| Crystal | Symmetry | Case | Functional | Remark | Result |
|---|---|---|---|---|---|
| a single W adatom on bare wurtzite ZnO(10-10) | - | - | rev-vdW-DF2 | the same calculation in r2SCAN+rVV10 missed its lab check on barriers; a lower site may have been missed; the adatom is metastable, as it's lower once it enters or rearranges the surface; it may sink or react before it hops; assumes that the spin changes freely along the path | hopping diffusion barrier in the easiest direction 0.713 eV; hopping diffusion barrier in the second easiest direction 2.863 eV |
| amorphous In-Ga-Zn oxide (In:Ga:Zn = 2:1:3) | - | O atom (bonded to 2 Ga and 1 Zn; 3.60 Å from the defect) at interstitial H (charge -1; as a hydroxyl; nearest metals Zn at 2.5 Å, Zn at 2.5 Å, In at 2.7 Å, Ga at 2.7 Å and Zn at 3.2 Å) | HSE06 on r2SCAN geometries | such values missed their lab check; a learned potential made the glass; it may ionize in a larger cell; metals trap two of the electrons, and in HSE06 such forms are almost never as stable as charge +1 | quadrupole coupling C_Q of ¹⁷O 5.96 MHz |
| TiF$_{3}$* dissociation to TiF$_{2}$* + F* on the Ti$_{5}$Si$_{3}$(0001) surface exposing both Si and Ti | - | - | r2SCAN+rVV10//rev-vdW-DF2 | this method puts whole depositions too far uphill; run without spin, with rev-vdW-DF2's change with spin added; the program warned about an electronic state | reaction energy (each species adsorbed separately) -0.44 eV |
| AlN (aluminum nitride) | - | nearest-neighbor Vac$_\text{N}$–Sc$_\text{Al}$ pair, charge 0, spin 1/2, about Cs symmetry, nucleus: Al with 4 N at 1.86 to 1.90 Å, 3.26 Å from the atom with the most spin, mean of 2 alike | hybrid DFT (HSE06) | the isotropic part lacks core polarization | principal ²⁷Al hyperfine value (smallest in size) 8.68 MHz; principal ²⁷Al hyperfine value (middle in size) 8.69 MHz; principal ²⁷Al hyperfine value (largest in size) 11.1 MHz |
| cassiterite (stannic oxide) | - | Ni$_\text{Sn}$, charge-state-specific ground-state geometry | DFT (r2SCAN) | the supercell may bias an open shell's anisotropy; not checked against measurements | lowest principal value of the elastic dipole (positive if it expands the crystal) (charge -2, Fermi level at the valence band top) -0.8 eV; middle principal value of the elastic dipole (positive if it expands the crystal) (charge -2, Fermi level at the valence band top) -0.5 eV; highest principal value of the elastic dipole (positive if it expands the crystal) (charge -2, Fermi level at the valence band top) 3.1 eV |
| pristine TiN(100) surface | - | reaction B2H6 → H* + B2H5* (dissociative adsorption), 1.16 nm² surface cell | RPBE//r2SCAN+rVV10 | r2SCAN+rVV10 missed its lab check on barriers; a lower path may exist | activation barrier (from the adsorbed state) 1.60 eV; transition-state energy (relative to the separated reactants) 1.81 eV; reverse barrier 0.43 eV; overall barrier (largest rise from any state to a later one) 1.81 eV |
| amorphous SiO$_{2}$ surface carrying 4.1 × 10¹⁴ OH/cm² | - | band of the umbrella of CH3 bonded to N (2 modes per cell) at the reacting site before the step O-H* + (O)2Hf(NEtMe)2* → (O)3Hf(NEtMe)* + HNEtMe (earlier: Hf(NEtMe)4 binds at O-H and loses NEtMe as HNEtMe, then the grafted group loses NEtMe as HNEtMe to another O-H), cell area 1.5 nm² | DFT (PBEsol) | such values missed their lab check in r2SCAN+rVV10; one small patch, and a learned potential made the glass | harmonic wavenumber (intensity-weighted mean) 1374 cm-1 |
| 1T-hafnium disulphide | P-3m1, #164 | Pd$_\text{Hf}$ | r2SCAN+rVV10 with HSE06 band edges | less sure for a partly filled d or f shell; a lower state may be missing | transition level above valence band (0/-1) 1.21 eV; transition level below conduction band (0/-1) 0.64 eV |
| the reaction Rh(hfac)(CO)2* → Rh(hfac)(CO)* + CO* on Rh(100) | - | hfac: hexafluoroacetylacetonate | harmonic transition-state theory on optB88-vdW//rev-vdW-DF2 | the same calculation in rev-vdW-DF2 missed its lab check on barriers | log10 of the forward rate constant in s⁻¹ (200 °C) 10.7; log10 of the forward rate constant in s⁻¹ (300 °C) 11.1; log10 of the forward rate constant in s⁻¹ (400 °C) 11.4; log10 of the backward rate constant in s⁻¹ (300 °C, per site at unit coverages) 9.7; log10 of the reaction probability per collision from the gas (300 °C) 0.0 |
| o-hafnia | Pca2$_{1}$, #29 | nearest-neighbor Vac$_\text{O}$–Mg$_\text{Hf}$ pair, q = +1, S = 1/2, 3-fold coordinated O site with a mean Hf–O distance of 2.10 Å, approximate C1 symmetry | DD-PBE0 on HSE06 geometries | this charge is never the stable one; the electron may be partly the host's own | net spin on all the Hf atoms -0.03 electrons; net spin on all the Mg atoms 0.00 electrons; net spin on all the O atoms 1.03 electrons |
| bare, distorted (100) surface of cubic TaN | - | I atom (in I2Si; bonded to Si, and to Ta of the surface; one of 2 alike) of reacted SiI4 (split into I2Si (on Ta) and 2 × I (on Ta)), surface coverage 0.65 nm⁻² | r2SCAN on r2SCAN+rVV10 geometries | the thin slab distorts; the surface is metastable, as it has a lower form; other products may be lower | Bader charge of I (ground state) -0.47 e; Bader charge of I (with the core hole, counting its charge) 0.03 e; adsorbate's gain of Bader electrons with the core hole (which overstates the charge transfer) 0.64; range of the initial-state I 3d5/2 shifts over the like atoms (highest less lowest) 0.08 eV |
| hexagonal lanthana | - | Cu$_\text{La}$, charge -1, spin 1/2, about Cs symmetry, nucleus: O with 1 Cu at 1.93 Å and 3 La at 2.37 to 2.49 Å, 1.93 Å from the atom with the most spin, mean of 2 alike | hybrid DFT (HSE06) | - | net p spin on the atom (in its PAW sphere) 0.054 electrons |
| H$_{2}$O* dissociation to OH* + H* on the HfN(100) surface exposing both Hf and N | - | - | harmonic transition-state theory on optB88-vdW//rev-vdW-DF2 | the same calculation in rev-vdW-DF2 missed its lab check on barriers | log10 of the forward rate constant in s⁻¹ (200 °C) 8.9; log10 of the forward rate constant in s⁻¹ (300 °C) 9.4; log10 of the forward rate constant in s⁻¹ (400 °C) 9.8; log10 of the backward rate constant in s⁻¹ (300 °C, per site at unit coverages) -5.2; log10 of the reaction probability per collision from the gas (300 °C) 0.0 |
| amorphous In-Ga oxide (In:Ga = 1:1) | - | O atom (bonded to 2 In and 1 Ga; 2.87 Å from the defect) at an O vacancy with one H 2.6 Å away (charge -1; as H on metal; the missing O was bonded to 2 In and 1 Ga; the metals nearest to the vacant site are Ga at 1.6 Å, In at 1.9 Å, In at 2.0 Å, Ga at 3.6 Å and In at 3.7 Å) | HSE06 on r2SCAN geometries | such values missed their lab check; a learned potential made the glass; metals trap two of the electrons, and in HSE06 such forms are almost never as stable as charge +1 | quadrupole coupling C_Q of ¹⁷O 4.88 MHz |
| bilayer of PtSSe (Se-Pt-S from the bottom) on H-MoTe2 in AbA BcA stacking | - | stacking listed bottom to top, anions in uppercase, layers strained to a common in-plane lattice constant | r2SCAN+rVV10 | not checked against measurements | valence band maximum relative to the vacuum above (at K) -6.053 eV; share of the valence band maximum on layer 1 from the bottom 100 %; share of the valence band maximum on layer 2 from the bottom 0.00 %; conduction band minimum relative to the vacuum above (at K) -4.950 eV; share of the conduction band minimum on layer 1 from the bottom 100 %; share of the conduction band minimum on layer 2 from the bottom 0.00 % |
| 3C-SiC | F-43m | Fe on Si's site, 3C polytype, charge 0, spin 2, about C3v symmetry, nucleus: C with 4 Si at 1.88 to 1.89 Å, 4.75 Å from the atom with the most spin, mean of 3 alike | DD-PBE0 on HSE06 geometries | may be spin-contaminated | isotropic ¹³C hyperfine coupling a 1.27 MHz; axial ¹³C hyperfine coupling b (A∥ = a + 2b) 0.22 MHz; net spin on the atom (in its Voronoi cell) 0.003 electrons |
| the reactant complex of the gas-phase ligand exchange ScCp3 + AlCl3 → ScCp2Cl + AlCpCl2 | - | singlet | r2SCAN-D4//ωB97X-D3(BJ) | not checked against measurements | enthalpy at 298 K relative to the separated reactants -112.0 kJ/mol |
| single In adatom on freestanding graphene with one C vacancy, lattice expanded 4% in both in-plane directions | - | - | rev-vdW-DF2 on r2SCAN+rVV10 geometries | the same calculation in r2SCAN+rVV10 missed its lab check | binding energy (at its deepest site, against the free atom, positive if bound) 3.03 eV; energy relative to the free atom (at the transition state for passing through) -1.46 eV; energy relative to an adatom on the pristine sheet (at its deepest site) -1.75 eV; energy relative to an adatom on the pristine sheet (at the transition state for passing through) -0.18 eV |
| C (carbon) | Fd-3m, #227 | nearest-neighbor C$_\text{i}$–Sn$_\text{C}$ pair, charge -1, Cs symmetry, local vibrational mode: the 5th highest of 5 found about its light atoms, mostly of atoms other than the defect's C | DFT (r2SCAN) | the defect has a further local mode, which wasn't calculated | isotope shift of the harmonic wavenumber (¹³C in place of ¹²C at the defect's C) -2.2 cm-1 |
| Σ3 (112)[1-10] symmetric tilt grain-boundary diffusion of the substitutional P–vacancy pair, vacancy on Rh sites, in CsCl-type RhAl | - | - | RPBE | not checked against measurements; a path might leave an antisite behind | migration barrier (along [1-10]) 2.84 eV; migration barrier (along [11-1]) 3.14 eV; migration barrier in the easiest direction minus the bulk's -0.25 eV; migration barrier in the easiest direction minus the bulk's, plus the segregation energy -1.79 eV |
| ScF$_{3}$ (bulk) | Pm-3m | etch reaction ScF3(s) + Hacnac(g) → ScF2(acnac)(g) + HF(g) (acnac = 4-iminopent-2-en-2-olate) | HSE06-D3(BJ)//r2SCAN+rVV10 | only r2SCAN+rVV10 has a lab check's verdict | overall reaction energy per atom removed 3.05 eV |
| clean Si$_{0.5}$Ge$_{0.5}$(100)-p(2×2) with asymmetric dimers after uptake of 13.1 Br/nm² | - | 1.23 nm² surface cell | r2SCAN+rVV10 | a rebuilt layer, which a real surface needn't reach; one random arrangement of the alloy | mean Bader charge before the modification (surface Ge bonded to 1 Br of the added atoms) 0.06 e; mean length of the intact back bonds to Ge, Si before the modification (surface Ge bonded to 1 Br of the added atoms) 2.510 Å; mean length of the intact back bonds to Ge, Si after the modification (surface Ge bonded to 1 Br of the added atoms) 2.504 Å |
| dissociation of adsorbed AlBr$_{2}$Cl into AlBrCl* and Br* on Al-terminated ZrAl$_{3}$(110) (D0₂₃ structure) | - | - | harmonic transition-state theory on optB88-vdW//rev-vdW-DF2 | the same calculation in rev-vdW-DF2 missed its lab check on barriers | log10 of the forward rate constant in s⁻¹ (200 °C) 11.9; log10 of the forward rate constant in s⁻¹ (300 °C) 12.0; log10 of the forward rate constant in s⁻¹ (400 °C) 12.1; log10 of the backward rate constant in s⁻¹ (300 °C, per site at unit coverages) 10.8; log10 of the reaction probability per collision from the gas (300 °C) 0.0 |
| a-GaZnO (Ga:Zn = 2:1) | - | Ga atom (bonded to 4 O; 3.11 Å from the defect) at an O vacancy (charge 0; the missing O was bonded to 2 Ga and 1 Zn; nearest metals Ga at 1.4 Å, Ga at 1.6 Å, Zn at 2.4 Å, Ga at 3.1 Å and Ga at 3.3 Å) | DFT (r2SCAN) | not checked against measurements; a learned potential made the glass; with the core hole its sign may differ | initial-state Ga 1s binding-energy shift (relative to its element's mean in the defect-free film) 0.23 eV; initial-state Ga 1s binding-energy shift (relative to the same atom without the defect) -0.14 eV |
| β-MoSi2 | P6222 | interstitial Mn, with the pure elements as reservoirs | rev-vdW-DF2 with HSE06 band edges | an unsure finite-size correction; a lower state may be missing; not checked against measurements | formation energy with Fermi level in mid gap 4.04 eV; most stable charge with Fermi level in mid gap -2 e |
| Ga atom dissolved interstitially in amorphous LaAlO$_{3}$ | - | most stable site in each amorphous cell, cell-averaged | DD-PBE0 on r2SCAN geometries | not checked against measurements; a learned potential made the glass; charge or spin leaves the guest in some cells | transition level above valence band (+1/0) 5.00 eV |
| O_i near the SiO$_{2}$/4H-SiC interface on the polar c-plane faces | - | 0.3 Å into 4H-SiC from interface 1, Si face (0001) of 4H-SiC against SiO$_{2}$, bonded to 1 C + 1 Si at charge 0 and to 2 Si at charge -2 | hybrid DFT (HSE06) | one site in one model; shallow levels aren't counted; the defect moves or rebonds away from this site; its depth differs with its charge | stable charge with the Fermi level at the VBM of 4H-SiC 0.00 e; stable charge with the Fermi level at the CBM of 4H-SiC -2 e |
| F interstitial in a stack of amorphous SiO$_{2}$ between two TaN(001) electrodes with 4.0 more O per nm² | - | 1.7 angstrom from the electrode's outer atomic plane at interface no. 1, 8.0×10¹³ per square centimetre | DFT (PBEsol) | one site in one model; not checked against measurements | formation energy at the electrode's Fermi level (against F2 molecules) -3.94 eV |
| NiAl | Pm-3m | adsorbed atomic H on the (110) surface, unreconstructed, with the step along [1-11], on the vicinal (5 4 -1) surface with terraces 10.5 Å wide, one H per 9.9 Å of step, with H at the step, bonded to 1 Ni of the step's edge and 1 Al of the step's edge | DFT (PBEsol) | not checked against measurements; on a coarse k-mesh; may be a saddle | energy above its best site at the step 0.14 eV |
| Cu (copper) | Fm-3m, #225 | periodically ordered alloy containing 1 Cr_Cu per 16 Cu lattice sites, neutral Cu$_{15}$Cr cell with Im-3m symmetry, [110] tension, lateral contraction and shears free to relax | DFT (r2SCAN) | - | transverse strain (along [001], at 8.8% tensile strain) -8.7 %; transverse strain (along [001], at 10% tensile strain) -10.5 % |
| (Sr, Zr)-codoped GaN in the rocksalt structure (4.17% and 4.17% of cation sites, respectively) | - | stress-free, Ga$_{44}$Sr$_{2}$Zr$_{2}$N$_{48}$ SQS supercell, one configuration | r2SCAN+rVV10 | this method missed its lab check | energy relative to the wurtzite phase 762.2 meV per formula unit |
| Ge (germanium) | - | Ba$_\text{Ge}$ | DD-RSH-CAM | an unsure finite-size correction; not converged with the cell's size; a charge may not be stable; unreliable, as a larger cell changes the relaxation energy greatly; this method missed its lab check on levels | relaxation energy (electron capture at charge 0) 0.21 eV |